Formula  Space group  System  Method  Result  experimental value
ordered Sn0.3125Ge0.0625Si0.625  No. 3  Ga_Sn center (site 2 of 4), 1 out of 10  r2SCAN  unit cell dimension a 5.736 Å; cell length b 11.62 Å; lattice parameter c 5.776 Å; mean dopant-site bond length (CN = 4) 2.440 Å; volumetric strain based on volume per atom -1.407 %  -
ordered Pd3Zn0.5Hg0.5  No. 187  -  LDA  unit cell dimension a 5.470 Å; lattice parameter c 4.505 Å  -
VTl3Se4  No. 217  I_Se center, 1 out of 16  PBEsol  unit cell dimension a 7.705 Å; avg. dopant–NN distance 2.575 Å; volumetric strain based on volume per atom 1.843 %  -
InTe  I4/mcm  -  PBEsol  unit cell dimension a 8.308 Å; lattice parameter c 7.045 Å; density 6.622 g/cm³; mean nearest-neighbour (NN) spacing 2.998 Å; smallest interatomic separation 2.830 Å  a = 8.437, c = 7.139 Å (TlSe type, tetragonal), density = 6.29 g/cm³ (tetragonal)
Sb4SSeTe4  Pm  -  PBE+D3(BJ)  unit cell dimension a 7.219 Å; cell length b 4.166 Å; lattice parameter c 9.972 Å; density 6.320 g/cm³; mean nearest-neighbour (NN) spacing 2.898 Å; ∠(a, c) of the conventional cell 103.8 degrees  -
Ge2BiSbTe5  No. 1  -  PBEsol  unit cell dimension a 7.384 Å; cell length b 7.469 Å; lattice parameter c 11.29 Å  -
TaWS2Se2  P-6m2  Nb substituting for Ta, 1 in 4  PBE+D3(BJ)  unit cell dimension a 3.281 Å; lattice parameter c 12.41 Å; mean dopant-site bond length (CN = 6) 2.571 Å; volumetric strain based on volume per atom -0.162 %  -
ordered SnSe0.5Te0.5  No. 166  I_Te center, 12.5% I-doped  PBE  unit cell dimension a 4.418 Å; lattice parameter c 43.63 Å; mean dopant-site bond length (CN = 6) 3.334 Å; volumetric strain based on volume per atom 1.965 %  -